Formula	Space group	Method	Result
WHf2TiO8	C222	DFT (PBEsol)	mean distance from Hf to its 6 nearest neighbours 2.063 Å
HfZrTi2O8	Imm2	DFT (PBE)	mean distance from Hf to its 6 nearest neighbours 2.083 Å
Hf3TaWC5	Imm2	DFT (PBEsol)	mean distance from Hf to its 6 nearest neighbours 2.267 Å
HfZr5C2N4	Pm	DFT (r2SCAN)	mean distance from Hf to its 6 nearest neighbours 2.299 Å; mean distance from Zr to its 6 nearest neighbours 2.312 Å
La2HfTiO7	Imma	DFT (r2SCAN)	mean distance from Hf to its 6 nearest neighbours 2.080 Å